First-principles data

Within r²SCAN, double perovskite GdO$_6$RuSr$_2$ is found to have a mean net atomic charge of Sr from Bader analysis of 1.62 e, a mean net atomic charge of Gd from Bader analysis of 2.09 e, a mean net atomic charge of Ru from Bader analysis of 2.15 e and a mean net atomic charge of O from Bader analysis of -1.25 e.
Au$_2$MnPd$_3$ (space group Cmmm) was studied in r²SCAN, where its absorptive part of the interband relative permittivity at 3 eV equals 13 and its absorptive part of the interband relative permittivity at 5 eV equals 5.1.